ordered LiTa0.5Nb0.5O3 (Amm2), (010) slab, thickness t = 9.8 Å | HSE06@PBE | ionization energy 8.77 eV
chalcopyrite CuGaSe2 (I-42d), (110) slab, thickness t = 6.0 Å | r²SCAN+D3(BJ) | ionization energy 5.53 eV
ScSbTe3, sheet | PBEsol (remark: doubtful) | ionization energy 4.49 eV
Ta2O5 (Pmmn), (010) slab, thickness t = 6.6 Å | PBE | ionization energy 5.61 eV